PBEsol on HSE06 geometries predicts that a germanium atom occupying a nitrogen lattice site in gallium mononitride (charge +1, spin 1, about C3v symmetry, nucleus: Ga with 4 N at 1.94 to 1.96 Å, 3.75 Å from the atom with the most spin, mean of 3 alike) has a ⁶⁹Ga quadrupole coupling constant of -3.81 MHz and a spin density integrated over the atom's Voronoi cell of -0.001 electrons.